Computed values

Crystal	Space group	Theory	ρ(300 K) for 8 nm × 8 nm wire from r2SCAN [μΩ·cm]	Charge-carrier thermal conductivity κe (300 K) [W/m·K]
Ir4ZnAl3	Im-3m	r²SCAN	19.0	322